rev-vdW-DF2//r²SCAN+rVV10 predicts that the etch step (*NH)(*O)Si(OH)2 + H2O(g) → (*O)Si(OH)3 + *NH2 (H2O breaking the Si-N back bond; once the site has reacted with 1 H2O) on amorphous Si2N2O surface with 1.7 NH2/nm², 3.4 OH/nm² and 3.4 NH/nm² (Si site with initial Si-O bond lengths of 1.62, 1.63 and 1.66 Å and Si-N of 1.71 Å, cleavage of the 1.71 Å bond, 1.18 nm² surface cell) (remark: not checked against measurements; its edge-sharing tetrahedra may be unusually reactive; one patch of a glass that a learned potential made; one site of one small amorphous model; the surface is metastable, as it has a lower form) has a reaction energy (from the separated reactants to the product) of 0.86 eV.
optB88-vdW//rev-vdW-DF2 predicts that the reaction ZrHBr3* → ZrBr3* + H* on Al-terminated D023-ZrAl3(110) (remark: this method puts whole depositions too far uphill) has a reaction energy (each species adsorbed separately) of 0.54 eV.
rev-vdW-DF2//r²SCAN+rVV10 gives the etch step HCl(g) → Cl (on 2 La) + H (on 1 OH) (HCl splitting its H-Cl bond, starting over La and O) on hydroxylated hexagonal La2O3(0001), with 10.0 OH per nm² (computational cell spanning 1.20 nm² in the surface plane) (remark: not checked against measurements; the surface has many forms, and lower ones may exist; the surface is metastable, as it has a lower form) a reaction energy (from the separated reactants to the product) of -1.44 eV.
HSE06-D3(BJ)//r²SCAN+rVV10 with a ωB97M-V cluster correction predicts that the etch step (*Ge)Ge(OH)3 + H2O(g) + NH3(g) → *GeH + Ge(OH)4(g) + NH3(g) (H2O breaking the last Ge-Ge back bond, with NH3 as the proton's relay; once the site has reacted with 2 H2O) on (2×1)-reconstructed Ge(100) surface with each dimer atom capped by a single H (computational cell spanning 1.28 nm² in the surface plane) (remark: not checked against measurements; may include the relief of strain in an etched pit) has a reaction energy (from the separated reactants to the separated products) of 0.26 eV, a reaction energy (from the separated reactants to the adsorbed products, before desorption) of -0.41 eV and a desorption energy of both gaseous products of 0.67 eV.
rev-vdW-DF2 predicts that the reaction Hf(NH3)Cp2* → HfCp2* + NH3* on Hf/N-terminated HfN(100) (remark: this method puts whole depositions too far uphill) has a reaction energy (each species adsorbed separately) of -0.33 eV.
rev-vdW-DF2 gives the reaction between adsorbed Al(CH3CH(CH2)CH3)3 and adsorbed RuCl4 yielding Al(CH3CH(CH2)CH3)3Cl and RuCl3 adsorbates on aluminum-terminated RuAl(100) (remark: this method puts whole depositions too far uphill; a bond is so stretched that an adsorbate may be little more than its pieces) a reaction energy (each species adsorbed separately) of -0.13 eV.
r²SCAN+rVV10//rev-vdW-DF2 predicts that Ni(tmeda)Cl2* + AlI2* → Ni(tmeda)Cl* + AlClI2* on NiAl(100) (Al-terminated) (tmeda: tetramethylethylenediamine) (remark: this method puts whole depositions too far uphill; an adsorbate has partly split) has a reaction energy (each species adsorbed separately) of -0.26 eV.
rev-vdW-DF2 gives the reaction Ir(EtCp)(cod)* + O* → Ir(cyclo[CCH2CH2CHCHCH2CH2CH])(EtCp)* + OH* on Ir(100) (cod: 1,5-cyclooctadiene) (remark: this method puts whole depositions too far uphill; an adsorbate's ring lies on the surface, and has nearly left its metal) a reaction energy (each species adsorbed separately) of -3.53 eV.
RPBE//r²SCAN+rVV10 predicts that the ligand transfer F* + Al(C2H5)3 → C2H5* + AlF(C2H5)2, which hands C2H5 to a top Al atom (originally bonded to 6 F) on α-AlF3(01-12) at its sixfold site (1.92 nm² cell) (remark: not checked against measurements; the product has a lower form) has a reaction energy (from the most strongly bound state found to the separated products) of 1.67 eV.
optB88-vdW//rev-vdW-DF2 predicts that the reaction MoOCl* → MoO* + Cl* on Mo/Si-terminated tetragonal MoSi2(110) (remark: this method puts whole depositions too far uphill) has a reaction energy (each species adsorbed separately) of 1.23 eV.
rev-vdW-DF2 on r²SCAN+rVV10 geometries predicts that the reaction Si-O + HF → Si-F + H-O of one molecule with one Si-O bond in amorphous La2Si2O7 (lowest found in a search over such bonds) (remark: the same calculation in r2SCAN+rVV10 missed its lab check on reaction energies; a learned potential made the glass; the search is unsure in glasses with a metal) has a reaction energy (from the free gas and the empty glass, negative if favourable) of -1.18 eV.
RPBE//rev-vdW-DF2 predicts that the reaction Mo((CH3)3CNH2)((CH3)3CN)(NH)* → Mo((CH3)3CN)(NH)* + (CH3)3CNH2* on Mo/N-terminated β-Mo2N(001) (remark: this method puts whole depositions too far uphill; the program warned about an electronic state) has a reaction energy (each species adsorbed separately) of -0.52 eV.
rev-vdW-DF2 gives the reaction Ta((CH3)3CN)(N(CH3)2)3* → Ta(CH3C(CH2)(CH3)N)(N(CH3)2)3* + H* on N-terminated ε-TaN(10-11) (remark: this method puts whole depositions too far uphill) a reaction energy (each species adsorbed separately) of -0.73 eV.
RPBE//rev-vdW-DF2 predicts that the reaction Al(CH3)2Cl* + CuI* → Al(CH3)2ClI* + Cu* on Al/Cu-terminated θ-CuAl2(101) (remark: this method puts whole depositions too far uphill) has a reaction energy (each species adsorbed separately) of 0.26 eV.
r²SCAN+rVV10//rev-vdW-DF2 predicts that the reaction CH3OH* → CH3* + OH* on Mo(110) precovered with 4.5 N(CH3)2 per nm² (1.12 nm² cell) (remark: not checked against measurements; the layer rearranges into a higher form than its reference, and a lower one may exist) has a reaction energy (each species adsorbed separately) of -1.91 eV.
rev-vdW-DF2 on r²SCAN+rVV10 geometries gives the reaction Al-O + H2O → Al-OH + H-O of one molecule with one Al-O bond in amorphous LaAlO3 (at one 1.75 Å bond picked as typical, with the attacked Al bonded to 4 O, and the leaving O to 2 Al and 2 La at angles of 85°, 121° and 126° to the bond) (remark: the same calculation in r2SCAN+rVV10 missed its lab check on reaction energies; a learned potential made the glass; other bonds change too; the search is unsure in glasses with a metal) a reaction energy (from the free gas and the empty glass, negative if favourable) of 0.21 eV.
rev-vdW-DF2//r²SCAN+rVV10 predicts that the etch step (*P)2(*PH)GaF → the surface without it + GaF(g) (GaF leaving; once the site has reacted with 1 HF) on adsorbate-free GaP(110) (simulation cell with a 1.25 nm² cross-section parallel to the surface) (remark: not checked against measurements; it's only for a move to another site) has a reaction energy (to the adsorbed products, before desorption) of 1.51 eV.
optB88-vdW//rev-vdW-DF2 predicts that the step in which adsorbed CoCl2 and adsorbed SiH3 react to give adsorbed CoCl and adsorbed SiH3Cl on Co/Si-terminated CoSi2(110) (remark: this method puts whole depositions too far uphill) has a reaction energy (each species adsorbed separately) of 0.13 eV.
optB88-vdW//rev-vdW-DF2 predicts that the surface step HCl_ads → Cl_ads + H_ads on NbSi2(10-12) (Si-terminated) with 13.7 F per nm² preadsorbed (1.53 nm² of surface per periodic cell) (remark: not checked against measurements; the surface itself rearranges; may include a further rebuilding of the surface) has a reaction energy (each species adsorbed separately) of -0.98 eV.
RPBE//rev-vdW-DF2 predicts that the reaction RhF5* → RhF4* + F* on Si-terminated MnP-type RhSi(011) (axes b < a < c) precovered with 7.6 F per nm² (1.58 nm² cell) (remark: this method puts whole depositions too far uphill; the surface itself rearranges; the layer rearranges into a higher form than its reference, and a lower one may exist; an adsorbed state may be short-lived; the search may have missed a lower arrangement of the layer) has a reaction energy (each species adsorbed separately) of -3.26 eV.
r²SCAN+rVV10//rev-vdW-DF2 gives the reaction CH3OH* → CH2OH* + H* on Ru(0001) precovered with 2.9 PF3 per nm² (1.02 nm² cell) (remark: not checked against measurements) a reaction energy (each species adsorbed separately) of -0.21 eV.
rev-vdW-DF2 on r²SCAN+rVV10 geometries predicts that the reaction Si-N + HCl → Si-Cl + H-N of one molecule with one Si-N bond in hydrogenated amorphous SiCN with 21 atomic percent hydrogen (simulated as Si46N32C26H28) (lowest of all such bonds tested) (remark: the same calculation in r2SCAN+rVV10 missed its lab check on reaction energies; the glass is a bond-switching model; this glass's gap and easiest reactions may be those of defects) has a reaction energy (from the free gas and the empty glass, negative if favourable) of -1.35 eV.
r²SCAN+rVV10//rev-vdW-DF2 gives the reaction AlH(Me-amd)* → Al(Me-amd)* + H* on Ni(111) (Me-amd: N,N'-dimethylacetamidinate) (remark: this method puts whole depositions too far uphill) a reaction energy (each species adsorbed separately) of -0.57 eV.
rev-vdW-DF2//r²SCAN+rVV10 gives the etch step H(g) → H (on its neighbour Si), with the surface's Ge-Si parted (the first reaction of H• near the Ge-Si back bond of (*Si)2GeF2; once the site has reacted with 1 F2) on Si0.5Ge0.5(100)-(2×1), with one F on each dimer atom (near the site: one Si atom starts bonded to Si at 2.35, Ge at 2.39, Ge at 2.39, Ge at 2.40 Å, 1.22 nm² cell) (remark: not checked against measurements; one random arrangement of the alloy) a reaction energy (from the separated reactants to the product) of -1.22 eV.
r²SCAN+rVV10//rev-vdW-DF2 predicts that PH* → H* + P* on Rh(100) (remark: not checked against measurements) has a reaction energy (each species adsorbed separately) of -0.43 eV.
RPBE//r²SCAN+rVV10 gives the etch step (*Si)2(*SiF)SiF → the surface without it + SiF2(g) (SiF2 leaving, with its neighbour's F; biaxially strained by -2%) on (2×1)-reconstructed Si(100) surface with each dimer atom capped by a single F (computational cell spanning 1.14 nm² in the surface plane) (remark: r2SCAN+rVV10 missed its lab check on desorption; for the first to leave a perfect terrace) a reaction energy (to the separated products) of 3.27 eV.
r²SCAN+rVV10//rev-vdW-DF2 predicts that the reaction CpH* → (Cp)* + H* on Si-terminated HfSi(210) (axes b < c < a) (remark: not checked against measurements) has a reaction energy (each species adsorbed separately) of -0.66 eV.
ωB97M-V//r²SCAN+rVV10 predicts that the reaction O-H* + O-TiBr3* → (O)2TiBr2* + HBr (later ligand exchange; following O-H* + TiBr4 → O-TiBr3* + HBr; the grafted Ti is bonded to one O and one OH of the surface) on OH-covered a-SiO2 with 4.1 OH nm⁻² (cell cross-section 1.45 nm² parallel to the surface) (remark: not checked against measurements; one patch of a glass that a learned potential made) has a reaction energy (to the separated products) of 0.49 eV, a reaction energy (to the adsorbed products, before desorption) of 0.21 eV and a desorption energy of the gaseous product of 0.28 eV.
r²SCAN+rVV10 predicts that the reaction O-H* + O-GaMe2* → (O)2GaMe* + CH4 (later ligand exchange; following O-H* + GaMe3 → O-GaMe2* + CH4; the grafted Ga is bonded to one O and one OH of the surface) on bixbyite In2O3(111) ALD starting surface with 3.4 bridging hydroxyls (OH) per nm² (cell cross-section 1.78 nm² parallel to the surface) (remark: not checked against measurements) has a reaction energy (to the separated products, at the best site found) of 0.50 eV.
optB88-vdW//rev-vdW-DF2 gives the reaction Ti(N(CH3)2)Cl* → TiCl* + N(CH3)2* on N/Ti-terminated TiN(100) (remark: this method puts whole depositions too far uphill) a reaction energy (each species adsorbed separately) of 1.70 eV.
r²SCAN+rVV10 gives the reaction Mg-O + HCl → Mg-Cl + H-O of one molecule with one Mg-O bond in amorphous MgSiO3 (at one 1.91 Å bond picked for a low transition state, with the attacked Mg bonded to 5 O, and the leaving O to 1 Si and 2 Mg at angles of 88° and 170° to the bond) (remark: this method missed its lab check on reaction energies; a learned potential made the glass; other bonds change too; the search is unsure in glasses with a metal; the molecule falls apart with no barrier; the attacked bond doesn't fully break) a reaction energy (from the free gas and the empty glass, negative if favourable) of -1.35 eV.
optB88-vdW//rev-vdW-DF2 predicts that the reaction Si3H8* → SiH3SiH2SiH2* + H* on Ni/Si-terminated NiSi(111) precovered with 2.6 PF3 per nm² (1.16 nm² cell) (remark: not checked against measurements; an adsorbed state may be short-lived) has a reaction energy (each species adsorbed separately) of -1.21 eV.